Calculated properties

* Ni12Fe11TiO32 in #166, (01-12) slab: learned potential, on a structure that it relaxed and DFT didn't machine-learning force field (MLFF) adsorption energy ΔE_ads of O at a geometry relaxed only with the MLFF 2.22 eV, OH adsorption energy from a machine learning potential (structure relaxed with that potential, not DFT) 0.09 eV, OOH adsorption energy from a machine learning potential (structure relaxed with that potential, not DFT) 3.43 eV
* Cs2LaTe2Cl in #164: r²SCAN+rVV10 density 4.55 g/cm³, energy above the lowest-energy combination of other phases 15 meV per atom, cohesive energy Ec 3.96 eV atom⁻¹